Calculated properties

With ωB97X-D3(BJ), we obtain for the product complex of the gas-phase ligand exchange ScCp3 + Al(CH3)3 → Sc(CH3)Cp2 + Al(CH3)2Cp (in the singlet electronic state) a scissile Sc–C bond distance of 4.40 Å, a Mayer bond order (MBO) of the Sc–C bond cleaved during the reaction of 0.00, a scissile Al–C bond distance of 2.08 Å, a Mayer bond order (MBO) of the Al–C bond cleaved during the reaction of 0.67, a Sc–C distance (bond formed in the reaction) of 2.45 Å and a Mayer bond order for the scandium–carbon bond established in the course of the reaction of 0.52. With ωB97X-D3(BJ), we obtain for the gas-phase protolysis ScCp3 + HI → ScCp2I + CpH a length of the reacting Sc–C bond in the first reactant of 2.51 Å, a Sc–C Mayer bond order in the first reactant (reacting bond) of 1.66, a q_Hirshfeld(Sc) in the first reactant of 0.43 e, a H–I interatomic distance for the bond undergoing reaction in the second reactant of 1.61 Å and a Mayer's bond order for the reacting hydrogen-iodine bond in the second-listed reactant of 0.99.